Formula	Symmetry	Theory	Magnetic ions' share of the states at the poorer edge of the gap by DMFT, taken as 0 if there is no gap or a wide band sets it [%]
Ti3Si2	P4/mbm, tetragonal	r2SCAN+DMFT at 600 K with a fixed double counting	0.00